DFT results

| formula | space group | case | theory | remark | ¹⁹F principal hyperfine coupling constant (smallest in magnitude) [MHz] | ¹⁹F principal hyperfine coupling constant (intermediate in magnitude) [MHz] | largest-magnitude ¹⁹F HFC tensor principal component [MHz] | core-polarization contribution to the isotropic ¹⁹F hyperfine constant [MHz] |
|---|---|---|---|---|---|---|---|---|
| θ-Al2O3 | C2/m, No. 12 | Hf(Al)–F(O) pair, charge -1, spin 1/2, on the O site with 3 Al at a mean 1.83 Å and the Al site with 6 O at a mean 1.93 Å, about C1 symmetry, nucleus: F with 2 Al at 1.88 to 1.93 Å and 1 Hf at 2.20 Å, part of the defect, 2.2 Å from the atom with the most spin | HSE06 | in a test radical the isotropic part was over 25% off the all-electron value | -1.50 | 13.0 | 110 | -21.5 |
| monoclinic ZrO2 | - | F(i)–F(O) pair, charge -1, spin 1/2, on the O site with 3 Zr at a mean 2.09 Å, about C1 symmetry, nucleus: F with 3 Zr at 2.24 to 2.52 Å, 1 F at 2.27 Å and 4 O at 2.36 to 2.54 Å, part of the defect, 2.52 Å from the atom with the most spin | HSE06 | in a test radical the isotropic part was over 25% off the all-electron value | 41.3 | 42.4 | 65.0 | -2.11 |
| rutile GeO2 | P42/mnm | F on O's site next to a vacancy of O, charge 0, spin 1/2, about C2v symmetry, nucleus: F with 1 Ge at 1.82 Å, part of the defect, 2.18 Å from the atom with the most spin | HSE06 | in a test radical the isotropic part was over 25% off the all-electron value | -79.8 | -82.0 | 91.9 | -39.0 |